Simulation summary

formula, space group, system, functional, result, expt.
BC2N, "P222_1, #17", "neutral carbon-site vacancy (V(C)) (next to 2 C and 2 N), under -0.8% of biaxial strain in the (010) plane, 64-atom cell", PBE, theoretical largest spacing between adjacent energy levels near the Fermi level 1.510 eV; theoretical occupied-unoccupied gap 0.000 eV, undoped BC2N (phase not stated): band gap 2.0 eV
gray tin (Sn), -, -, GFN1-xTB (tight binding), modulus of rigidity (Hill average) 17.68 GPa; Young's modulus (Voigt–Reuss–Hill average) 48.21 GPa; second-order elastic constant C11 74.54 GPa; second-order elastic constant C12 50.99 GPa; second-order elastic constant C44 23.22 GPa; Voigt-Reuss-Hill Poisson ratio ν_VRH 0.363, "C11 69 GPa (cubic, single crystal), C12 29 GPa (diamond), C44 36.2 GPa (gray tin, 300 K); Sn (I41/amd): Young's modulus 45 GPa (approximate), Poisson's ratio 0.34 (298 K); Sn (β-Sn (white), I41/amd): shear modulus 19.9 GPa"